With RPBE, we obtain for diffusion of the Si self-interstitial along the coincidence interface of Si-terminated NiSi2(111) with Ta-terminated WC-type TaN(0001) (commensurate 7:12 interface supercell, rotated 10.9°, TaN strained -1%/-1%) (remark: the same calculation in r2SCAN missed its lab check; an idealized interface; a path might leave an antisite behind; the defect's lowest form includes an antisite, and might come apart) a lowest activation energy for migration along the boundary minus that in the bulk of 0.69 eV and a migration barrier in the easiest direction minus the bulk's, plus the segregation energy of -2.31 eV.